1. Zn2SnO4 (P4122) with Zr on 6.25% of the Sn sites (7.7×10²⁰ cm⁻³), periodic array of neutral dopants, at the undoped r2SCAN lattice, no spin-orbit coupling: r2SCAN meta-GGA (remark: not checked against measurements) cell volume times rms matrix element of the dopant potential between conduction states separated by 0.63 Å⁻¹ and lying 1.11 eV from the band edge 55 eV Å³
2. a-InGaZnO₄, O atom (bonded to 1 Ga and 2 Zn; 2.80 Å from the defect) at an O vacancy with one H 2.1 Å away (charge -1; as H on metal; the missing O was bonded to 1 Ga and 2 Zn; the metals nearest to the vacant site are Zn at 1.4 Å, Ga at 1.6 Å, Zn at 2.8 Å, Zn at 3.4 Å and Zn at 3.6 Å): r2SCAN meta-GGA (remark: such values missed their lab check; a learned potential made the glass; metals trap two of the electrons, and in HSE06 such forms are almost never as stable as charge +1) ¹⁷O NMR quadrupolar coupling parameter C_Q -3.91 MHz, ηQ 0.61
3. β-silicon nitride [#176], Cd(Si), charge 0, spin 1, about Cs symmetry, nucleus: N with 2 Si at 1.73 Å and 1 Cd at 2.10 Å, with the most spin: HSE06 hybrid DFT ¹⁴N isotropic hyperfine coupling constant 13.0 MHz, ¹⁴N dipolar HFCC A_dip (A∥ = A_iso + 2A_dip) 18.0 MHz, e²Qq/h (¹⁴N) 4.62 MHz, quadrupolar asymmetry parameter ηQ 0.56, Voronoi atomic spin population ρ 0.740 electrons, net s-electron spin within the atom's projector augmented-wave sphere 0.019 electrons
4. RhF₆ adsorbed on B-precovered Rh(111) with 23.8 B atoms per nm², simulation cell of 1.01 nm² in the surface plane: r2SCAN+rVV10//rev-vdW-DF2 (remark: the same calculation in rev-vdW-DF2 missed its lab check on clean surfaces; the surface itself rearranges; the layer rearranges into a lower form than its reference; an adsorbed state may be short-lived; the layer has a lower arrangement that the search missed; the slab's lower magnetic state isn't used) adsorption energy ΔE_ads (exothermic negative) -7.82 eV
5. hexagonal boron nitride, v(B)–N(B), at the measured lattice, charge 0, spin 1/2, about Cs symmetry, nucleus: B with 3 N at 1.40 to 1.46 Å, 2.84 Å from the atom with the most spin: HSE06 hybrid DFT (remark: in a test radical the isotropic part was over 25% off the all-electron value) A(¹¹B) principal value (smallest in magnitude) -3.88 MHz, principal ¹¹B hyperfine coupling constant with the second-largest absolute value -10.2 MHz, principal ¹¹B hyperfine coupling constant with the largest absolute value -13.5 MHz, core-polarization contribution to the ¹¹B isotropic hyperfine coupling constant 1.43 MHz
6. bare Co(0001) surface, reaction F* + H* → HF (ligand's removal by adsorbed hydrogen; following HF → F* + H*), 0.84 nm² slab cell: r2SCAN+rVV10 (remark: not checked against measurements) reaction energy ΔEr to the isolated products 1.50 eV, energy change of reaction up to the adsorbed products 1.26 eV, desorption energy E_des (gaseous product) 0.24 eV
7. monoclinic HfO2 [P21/c], N on O's site next to interstitial Cu, charge +2, on the O site with 3 Hf at 2.04 to 2.14 Å, atom: N with 1 Cu at 1.84 Å and 3 Hf at 2.15 to 2.20 Å, part of the defect: HSE06 ΔSCF on r2SCAN geometries (remark: such values missed their lab check) N 1s core-level binding energy shift relative to substitutional N on the O site in charge state -1 1.66 eV
8. amorphous In-Ga-Zn oxide (In:Ga:Zn = 1:3:2), Zn atom (bonded to 5 O; 3.79 Å from the defect) at an O vacancy (charge 0; the missing O was bonded to 2 In, 1 Ga and 1 Zn; nearest metals In at 1.8 Å, Zn at 1.9 Å, In at 2.3 Å, Zn at 3.2 Å and Ga at 3.2 Å): r2SCAN meta-GGA (remark: such values missed their lab check; a learned potential made the glass; includes a lasting rearrangement of the glass) nuclear quadrupole coupling constant C_Q of ⁶⁷Zn 27.8 MHz, ηQ 0.39